According to AM05, AlB4N4P [R3m] has a calculated band gap of 0.00 eV.

At the PBEsol level, CaNiSi2 [R3m] shows a Debye temperature Θ_D from the average sound velocity of 460.5 K.

At the HSE06 level, the magnesium cadmium fluoride MgCd3F8 [Immm] (remark: doubtful: it includes the strain energy of another functional's geometry) shows a mixing energy relative to MgF2 and CdF2 in the P42/mnm structure of 20.40 meV per atom.

According to r2SCAN+rVV10, CdSnS2 [P63mc] (remark: without LO-TO splitting) has a highest Γ-point phonon frequency of 328 cm^-1.